First-principles data

the aqueous cleavage of the Si-O bond of Si(OH)3-OSiH3 (a cluster model of SiO2) by OH⁻, 2 further explicit waters, etchant at 1 mol/L, associative path by r²SCAN-D4/SMD//B3LYP-D4 (remark: this method missed its lab check) → Gibbs free energy of association of the separated reactants into the reactant complex at 25 °C -28.6 kJ mol⁻¹, ΔG of TS1 for Si-O bond formation at 25 °C with respect to the separate reactants 21.1 kJ mol⁻¹, ΔG_IM relative to the sum of the isolated reactants (adduct intermediate, T = 25 °C) -5.3 kJ mol⁻¹, Gibbs energy at 25 °C of the second transition state, where the silicon–oxygen bond breaks, referenced to infinitely separated reactants 11.7 kJ mol⁻¹, G_rel of the product complex (25 °C, reference: infinitely separated reactants) -36.6 kJ mol⁻¹
wet chemical oxidation of the Si-Ge bond in SiGe (cluster model Si(GeH3)(OH)2-GeH3) by aqueous Cl2, 3 additional explicit water molecules, 1 M etchant, single-step oxidation by PBE0-D3(BJ)/SMD//B3LYP-D4 (remark: this method missed its lab check) → Gibbs free energy of association of the separated reactants into the reactant complex at 25 °C 14.0 kJ mol⁻¹, Gibbs energy at 25 °C of the activated complex (forming Si···Cl and Ge···Cl, breaking Si···Ge and Cl···Cl) minus that of the isolated reactants 54.2 kJ mol⁻¹, G_rel of the product complex (25 °C, reference: infinitely separated reactants) -351.4 kJ mol⁻¹
Si-O bond breaking by HF2⁻(aq) in a cluster model of hydrogen silsesquioxane (SiH2(OH)-OSiH3), with 3 extra explicit water molecules and 1 M etchant, via an associative route by ωB97M-V/C-PCM//B3LYP-D4 (remark: this method missed its lab check) → Gibbs free energy of association of the separated reactants into the reactant complex at 25 °C 26.9 kJ mol⁻¹, ΔG of TS1 for Si-F bond formation at 25 °C with respect to the separate reactants 43.9 kJ mol⁻¹, ΔG_IM relative to the sum of the isolated reactants (adduct intermediate, T = 25 °C) 23.3 kJ mol⁻¹, G_rel of the product complex (25 °C, reference: infinitely separated reactants) 4.2 kJ mol⁻¹
aqueous oxidation of the Si-Si bond of SiH3-SiH3 (a cluster model of silicon) by H2O2 with HF, 3 additional explicit water molecules, 1 M preassociated etchant, single-step oxidation by r²SCAN-D4/SMD//B3LYP-D4 (remark: this method missed its lab check) → Gibbs free energy of association of the separated reactants into the reactant complex at 25 °C 27.9 kJ mol⁻¹, Gibbs energy of the transition state relative to the separated reactants (2 Si-O bonds form, Si-Si breaks, O-O breaks and 4 H transfers, 25 °C) 85.9 kJ/mol, G_rel of the product complex (25 °C, reference: infinitely separated reactants) -468.8 kJ mol⁻¹
oxidation of the Si-Si bond in the silicon cluster model Si(SiH3)2(OH)-SiH3 by H2O2 in aqueous solution, multistep oxidation in 1 M etchant with 6 extra explicit solvent waters by r²SCAN-D4/SMD//B3LYP-D4 (remark: this method missed its lab check) → Gibbs free energy of association of the separated reactants into the reactant complex at 25 °C 15.0 kJ mol⁻¹, free energy of activation from the separated reactants to the first transition state at 25 °C (Si–O bond formation with 2 hydrogen transfers) 66.8 kJ mol⁻¹, ΔG_IM relative to the sum of the isolated reactants (adduct intermediate, T = 25 °C) 68.4 kJ mol⁻¹, Gibbs free energy of TS2 (Si–O bond formation, Si–Si and O–O bond cleavage, 2 H transfers) relative to the separated reactants at 25 °C 47.5 kJ mol⁻¹, G_rel of the product complex (25 °C, reference: infinitely separated reactants) -488.4 kJ mol⁻¹
Ge-H cleavage in GeH(GeH3)2-H by F⁻ (Ge cluster model, aqueous), 1 further explicit water, etchant at 1 mol/L, direct path with no adduct by PBE0-D3(BJ)/SMD//B3LYP-D4 (remark: this method missed its lab check; with so few waters the separated reactants lie too high, so the etchant seems too reactive) → Gibbs free energy of association of the separated reactants into the reactant complex at 25 °C 25.7 kJ mol⁻¹, Gibbs energy of activation Δ‡G from separated reactants (germanium–fluorine bond formation, germanium–hydrogen bond cleavage and hydrogen transfer, T = 25 °C) 148.8 kJ mol⁻¹, G_rel of the product complex (25 °C, reference: infinitely separated reactants) 42.9 kJ mol⁻¹
Zn-O bond-breaking step in the etching of In, Ga, Zn or Sn oxide (e.g. IGZO or ITO, modeled by the Zn(OH)(H2O)2-OSn(OH)3 cluster) by aqueous HF2⁻, 3 additional explicit water molecules, 1 M etchant, pathway in which the metal first binds the incoming group by r²SCAN-D4/SMD//B3LYP-D4 (remark: this method missed its lab check; includes the metal's uptake of water; the metal may hold too few waters; forms with a further bridge, which can be much lower, were left out) → Gibbs free energy of association of the separated reactants into the reactant complex at 25 °C -107.3 kJ mol⁻¹, ΔG of TS1 for Zn-F bond formation at 25 °C with respect to the separate reactants -99.7 kJ mol⁻¹, free energy of intermediate 1 (bond not yet cleaved, new ligand other than water bound to the metal) at 25 °C with respect to the separated reactants -127.5 kJ mol⁻¹, relative free energy of TS2 at 25 °C (Zn-F bond formation, separated reactants taken as zero) -111.1 kJ mol⁻¹, Gibbs energy of the 2nd intermediate with respect to the infinitely separated reactants at 25 °C (bond retained, new group other than water coordinated to the metal) -123.6 kJ mol⁻¹, ΔG‡ for Zn-O bond cleavage via TS3 measured from the separated reactants at 25 °C -93.2 kJ mol⁻¹
aqueous cleavage of the Si-O bond of Si(C3H7)(OH)2-OSiH3 (a cluster model of a low-k film or a silane's monolayer) by F⁻, with 3 extra explicit water molecules and 1 M etchant, via an associative route by ωB97M-V/C-PCM//B3LYP-D4 (remark: this method missed its lab check) → Gibbs free energy of association of the separated reactants into the reactant complex at 25 °C 16.7 kJ mol⁻¹, ΔG of TS1 for Si-F bond formation at 25 °C with respect to the separate reactants 56.8 kJ mol⁻¹, ΔG_IM relative to the sum of the isolated reactants (adduct intermediate, T = 25 °C) 40.7 kJ mol⁻¹, Gibbs energy at 25 °C of the second transition state, where the silicon–oxygen bond breaks, referenced to infinitely separated reactants 62.8 kJ mol⁻¹, G_rel of the product complex (25 °C, reference: infinitely separated reactants) 30.5 kJ mol⁻¹